DFT results

Q: What does DD-PBE0 on HSE06 geometries give for an Ir interstitial defect in β-Si3N4 (charge 0, spin 1/2, about C1 symmetry, nucleus: Si with 4 N at 1.72 to 1.74 Å, 3.54 Å from the atom with the most spin) (remark: the isotropic part lacks core polarization)?
A: The isotropic ²⁹Si hyperfine coupling a is 2.27 MHz and the axial ²⁹Si hyperfine coupling b (A∥ = a + 2b) is -1.02 MHz.

Task: estimate the DD-PBE0 on HSE06 geometries result for Cu substituting for Si in β-SiC (3C polytype, charge 0, spin 3/2, about Td symmetry, nucleus: Si with 4 C at 1.89 Å, 5.34 Å from the atom with the most spin, mean of 12 alike) (remark: the isotropic part lacks core polarization).
Answer: isotropic ²⁹Si hyperfine coupling a 0.84 MHz and axial ²⁹Si hyperfine coupling b (A∥ = a + 2b) -0.11 MHz

Task: estimate the r2SCAN on HSE06 geometries result for Pt on Si's site next to Sn on Si's site in diamond cubic Si (Fd-3m) (charge +1, spin 1/2, about Cs symmetry, nucleus: Si with 1 Pt at 2.34 Å and 3 Si at 2.34 to 2.39 Å, 4.04 Å from the atom with the most spin, mean of 2 alike) (remark: the isotropic part lacks core polarization).
Answer: isotropic ²⁹Si hyperfine coupling a -15.4 MHz and axial ²⁹Si hyperfine coupling b (A∥ = a + 2b) -6.76 MHz

Q: What does r2SCAN on HSE06 geometries give for P substituting for Si adjacent to F substituting for O in Si2N2O (Cmc2_1) (charge -1, spin 1/2, about C1 symmetry, nucleus: Si with 1 O at 1.62 Å, 3 N at 1.71 to 1.74 Å and 1 P at 2.49 Å, 2.49 Å from the atom with the most spin) (remark: this charge is never the stable one; the isotropic part lacks core polarization)?
A: The isotropic ²⁹Si hyperfine coupling a is 4.20 MHz and the axial ²⁹Si hyperfine coupling b (A∥ = a + 2b) is -6.89 MHz.